DFT-HSE06 predicts that Cu2AlGaI8 (C2) has a highest phonon frequency at q = 0 for the cell used in the calculation of 339.2 cm-1.